## Y2CuAs2 [P63/mmc, No. 194]
DFT-r2SCAN results
CIELAB lightness L*: 74
redness (a*): -3
CIELAB b*: 11
C* value in CIELAB color space: 11

## Sr3Fe2TeO9 [P-3c1, No. 165]
r²SCAN+U results
density: 5.78 g/cm^3

## HfCo4Ru [F-43m, No. 216]
DFT-r2SCAN results
average partial charge on hafnium by Bader partitioning: 1.65 e
average partial charge on cobalt by Bader partitioning: -0.27 e
average partial charge on ruthenium by Bader partitioning: -0.59 e

## Ba3NiRuIrO9 [P-3m1, No. 164]
r²SCAN+U results
unsigned on-site spin magnetic moment (Ni, w/ SOC): 1.74 μ_B
unsigned on-site spin magnetic moment (Ru, w/ SOC): 1.42 μ_B
unsigned on-site spin magnetic moment (Ir, w/ SOC): 0.65 μ_B
total spin magnetization with SOC: 1.19 μB per formula unit